DFT results

We ran r2SCAN+rVV10 on PbCdSnCl6 (P42nm, #102) and found that its electrons per atom (filled shells, Pb 6s) is 2.0, its band centre from the valence band top (filled shells, Pb 6s) is -6.43 eV, its electrons per atom (filled shells, Pb 6p) is 1.2, its electrons per atom (filled shells, Cd 4d) is 10, its band centre from the valence band top (filled shells, Cd 4d) is -7.65 eV and its electrons per atom (filled shells, Sn 5s) is 2.0.

We ran r2SCAN+U on FeV5(PO4)6 (P1, #1) and found that its volume is 11.9 Å³ per atom.